Rh(Me-amd)(CO)2* → Rh(CH3NC(CH3)NCH2)(CO)2* + H* over Rh(111) at 11.4 preadsorbed Al per nm², 1.57 nm² cell, Me-amd: N,N'-dimethylacetamidinate / r2SCAN+rVV10//rev-vdW-DF2 (remark: the same calculation in rev-vdW-DF2 missed its lab check on clean surfaces' barriers; the layer has a lower arrangement that the search missed; the surface itself rearranges; the search may have missed a lower arrangement of the layer; the slab's lower magnetic state isn't used) / transition-state energy relative to the gas-phase reactant -3.25 eV
the reaction NH3* → NH2* + H* on Ru(0001) precovered with 1.3 hfac per nm², 1.59 nm² cell, hfac: hexafluoroacetylacetonate / RPBE//rev-vdW-DF2 (remark: any barrier to entering the layer is left out) / transition-state energy relative to the gas-phase reactant 0.65 eV
the reaction H2O2* → OOH* + H* on Mo(110) precovered with 2.7 CH2CHCH2 per nm², 1.12 nm² cell / optB88-vdW//rev-vdW-DF2 (remark: the same calculation in rev-vdW-DF2 missed its lab check on clean surfaces' barriers; only an estimate, as no saddle converged; a reactant or product has no intact minimum) / transition-state energy relative to the gas-phase reactant -0.50 eV